Simulation summary

Compound	Case	Theory	Remark	Energy of substitution [eV]
B20 iron monosilicide	Ir_{Fe} center, substitution level 1/16	LDA	doubtful: it includes the strain energy of another functional's geometry	1.0